Compound & Space group & System & Method & Result \\
\hline
HfZrTe₂Se₂ & - & 2D sheet, -0.8% in-plane biaxial strain & PET-MAD-S 1.6 (machine-learned potential) & ΔE vs. the undeformed cell 1.251 meV atom⁻¹; average in-plane stress (tensile positive) -0.587 N/m \\
SnZnCu$_2$O$_4$ & No. 164 & +1.5% (0001) biaxial strain & SevenNet-0 (machine-learned potential) & ΔE vs. the undeformed cell 2.374 meV atom⁻¹; average of the two in-plane principal stresses (tension taken as positive) 1.844 GPa \\